First-principles data

1. RbI₂Cl (P2₁3, cubic): r²SCAN+rVV10 volume 39 Å³/atom
2. NaLaMnH7 (P-421m): DFT-PBEsol volume 10 Å³/atom
3. rubidium strontium thorium fluoride RbSrThF₇ (P2₁/m, monoclinic): DFT-r2SCAN volume 17 Å³/atom
4. copper vanadium oxide CuVO₃ (Im-3, cubic): DFT-PBE volume 10 Å³/atom